Calculated properties

Task: estimate the MACE-MPA-0 (machine-learned potential) result for Ag1 Co7 (space group Fm-3m).
Answer: energy of formation 0.23 eV per atom

Task: estimate the vdW-DF2 result for Ge4 Mn4 Y3 (space group Immm) (remark: doubtful: it includes the strain energy of another functional's geometry).
Answer: energy of formation -0.34 eV per atom

Task: estimate the DFT-HSE06 result for Al1 Fe6 Ge2 (space group P-62m) (remark: doubtful: it relaxed to a cell whose proportions differ from the given one's by over 8%).
Answer: energy of formation -0.02 eV per atom

Q: What does PET-MAD-S 1.6+D3(BJ) (machine-learned potential) give for Br8 Sn1 Sr2 (space group C2/m)?
A: The energy of formation is -1.81 eV per atom.

Task: estimate the MACE-MPA-0 (machine-learned potential) result for Mn2AgSnTe4 (space group I-42m).
Answer: energy of formation -0.18 eV per atom

Task: estimate the MS-PBEl result for C1 Pd3 Pu1 (space group Pm-3m).
Answer: energy of formation 0.01 eV per atom

Task: estimate the GAM result for Fe1 Ge2 Sc1 Zr1 (space group C2/m).
Answer: energy of formation -0.43 eV per atom

Experiment gives PbWO4 (I41/a) a formation enthalpy of -1122 kJ/mol (298 K).
Q: What does DFT-PBEsol give for tetragonal PWO?
A: The energy of formation is -1.95 eV per atom.